First-principles data

Q: What does r2SCAN give for TlSbF6 (space group R-3)?
A: The total magnetic moment per atom is 0.00 Bohr magnetons per atom.

Q: What does r²SCAN+rVV10 give for cubic Na3OI (space group Pm-3m)?
A: The E_form is -1.44 eV atom⁻¹.

Q: What does r²SCANh give for Sr3H2(BH4)2F2 (space group C2/m)?
A: The total magnetic moment per atom is 0.00 Bohr magnetons per atom.

Task: estimate the r2SCAN result for RuSb (space group Pnma).
Answer: total magnetic moment per atom 0.00 Bohr magnetons per atom

Task: estimate the RPBE result for the h-ZrRuP(11-21) surface.
Answer: nitrogen adsorption energy calculated with the RPBE functional -1.27 eV, oxygen adsorption energy calculated with the RPBE functional -1.94 eV and RPBE adsorption energy difference E_ads(N) − E_ads(O) 0.67 eV

Task: estimate the r2SCAN result for the rhombohedral NaLa5H5S4(0001) surface (space group R3m).
Answer: specific surface energy 0.53 J m-2

Experimentally, LaB3O6 (C2/c) has a density of 4.219 g/cm³ (single crystal, calculated from X-ray cell).
Q: What does r2SCAN give for monoclinic LaB3O6 (space group P21/c)?
A: The density is 4.88 g/cm3, the decomposition energy ΔE_d (compound minus competing phases) is 2 meV per atom and the cohesive energy is 6.94 eV atom⁻¹.

Task: estimate the r²SCAN+rVV10 result for defect chalcopyrite CdAl2Se4 (space group I-4).
Answer: total magnetic moment per atom 0.00 Bohr magnetons per atom